Simulation summary

1. cubic barium stannate: r2SCAN magnetization M 0.00 Bohr magnetons per atom